DFT results

Compound; Symmetry; System; Method; Remark; ²⁷Al isotropic hyperfine coupling constant [MHz]; ²⁷Al anisotropic hyperfine constant b (A∥ = a + 2b) [MHz]
α-Al2O3; R-3c; Cd on Al's site, charge 0, spin 1/2, about C1 symmetry, nucleus: Al with 6 O at 1.84 to 1.97 Å, 1.89 Å from the atom with the most spin; hybrid DFT (HSE06); the isotropic part lacks core polarization; -9.25; 0.35
wurtzite AlN; P63mc; Li on Al's site next to Ti on Al's site, charge 0, spin 1/2, about Cs symmetry, nucleus: Al with 4 N at 1.87 to 1.90 Å, 1.89 Å from the atom with the most spin; r²SCAN on HSE06 geometries; the isotropic part lacks core polarization; -26.1; 0.89